Simulation summary

When La6Mg2CoRu (Fm-3m) is calculated with r2SCAN meta-GGA, the average Bader charge of La is 0.86 e, the average Bader charge of Mg is -1.06 e, the average Bader charge of Co is -1.43 e and the average Bader charge of Ru is -1.64 e.
When SrCuCo2F8 (Cmmm) is calculated with HSE06 hybrid DFT, the theoretical band gap is 3.4 eV.
We ran r²SCAN shifted to the HSE06 gap on Pr2Ti2O7 (P21) and found that its long-wavelength refractive index is 2.17, its ε_inf is 4.70, its real part of the complex refractive index at 589 nm is 2.23, its birefringence Δn at long wavelengths is 0.063, its birefringence (λ = 589 nm) is 0.068 and its V-number is 28.
We ran r²SCAN+U on Bi3NiMn2O9 (C2/c) and found that its magnetic moment is 0.6 μB/atom.
When Ba2OF2 (Ibam) is calculated with r2SCAN meta-GGA, the minimum Ba–O interatomic distance is 2.50 Å and the minimum Ba–F interatomic distance is 2.63 Å.
We ran r²SCAN+rVV10 on C14H22CoN4O10 (P-1) and found that its magnetic moment is 0.1 μB/atom.
When BaMg2In2 (I4/mmm) is calculated with r2SCAN meta-GGA, the average Bader charge of Ba is 1.22 e, the average Bader charge of Mg is 1.28 e and the average Bader charge of In is -1.89 e.
When Rb2Mn(SO4)2·6H2O (P21/c) is calculated with r²SCAN+U shifted to the HSE06 gap, the lowest photon energy with direct absorption coefficient α_dir ≥ 1 μm⁻¹ is 7.35 eV, the theoretical onset energy in excess of the band gap Eg is 2.05 eV, the lowest photon energy with direct absorption coefficient α_dir ≥ 10 μm⁻¹ is 8.84 eV, the absorption coefficient at 589 nm from direct transitions is 0.00 per μm and the maximum theoretical PV efficiency for a 0.5-micrometer-thick absorber (direct absorption only) is 0.0 %.
When Rb2Mg5As4 (Cmcm) is calculated with r²SCAN+rVV10, the effective hole mass parallel to a is 0.61 m₀, the mh* along c is 0.73 m₀ and the m*h,b is 1.5 m₀.
When Nb5Si3P (P63/mcm) is calculated with r2SCAN meta-GGA, the minimum Nb–P interatomic distance is 2.46 Å, the minimum Nb–Si interatomic distance is 2.60 Å and the minimum Nb–Nb interatomic distance is 2.68 Å.
When Sc6NiAl2 (P-62m) is calculated with r2SCAN meta-GGA, the imaginary part of the interband dielectric function at 0.5 eV is 37, the imaginary part of the interband dielectric function at 0.75 eV is 36, the imaginary part of the interband dielectric function at 1 eV is 32, the imaginary part of the interband dielectric function at 1.25 eV is 24, the imaginary part of the interband dielectric function at 1.5 eV is 21 and the imaginary part of the interband dielectric function at 2 eV is 14.
We ran HSE06 hybrid DFT on ordered InSb0.125As0.875 (F-43m) and found that its bandgap calculated with spin–orbit coupling (SOC) is 0.07 eV.
When LuAsSe (Pnma) is calculated with r2SCAN meta-GGA, the V/N is 21 A^3/atom.
When CsBaPaS4 (I4mm) is calculated with r²SCAN+rVV10, the cesium electric field gradient (Vzz) is -1.41 ×10²¹ V/m², the quadrupole asymmetry parameter for cesium is 0.00, the abs(CQ) for Cs is 0.117 MHz, the highest-frequency Cs NQR line is 0.025 MHz, the barium electric field gradient (Vzz) is -5.01 ×10²¹ V/m² and the quadrupole asymmetry parameter for barium is 0.00.
We ran r2SCAN meta-GGA on YFeNi2 (P63/mmc) and found that its minimum Fe–Ni interatomic distance is 2.38 Å and its minimum Y–Ni interatomic distance is 2.81 Å.
We ran r²SCAN+rVV10 on NpSbBr6 (C2) and found that its V/N is 35 A^3/atom.